Simulation summary

Crystal	Space group	Case	Theory	Remark	Result
4H-CSi	-	germanium-for-silicon substitution, 4H structure, h site of the Si sublattice, charge-neutral defect	DFT-PBEsol	-	smallest eigenvalue of the on-site force-constant matrix of Ge 23.6 eV/Å²; on-site force constant of Ge along the intermediate principal axis 24.4 eV/Å²; Ge self-force constant along the stiffest principal axis 24.4 eV/Å²
zinc-blende InAs	F-43m	Ge on In's site, charge +1	DFT-PBEsol	the host's gap nearly or wholly closes in this functional	isotropic on-site force constant of Ge 9.4 eV/Å²